Calculated properties

DFT-HSE06 predicts that Y6PAs5 [No. 12] has a density of electronic states g(E) within roughly 0.4 eV on either side of the Fermi level of 0.060 states/eV per atom. DFT-PBEsol gives a neutral Mg vacancy in Mg2In3MnS8 [R-3m] (28-atom cell, from the pure elements) an energy of formation of 3.3 eV.